Computed values

When SrO [Pm-3m] is calculated with GGA-PBE, the magnetization M is 0.0 Bohr magnetons per atom. We ran r²SCAN on tetragonal Cu<sub>4</sub>CaP<sub>2</sub> [No. 136] and found that its magnetization M is 0.0 Bohr magnetons per atom.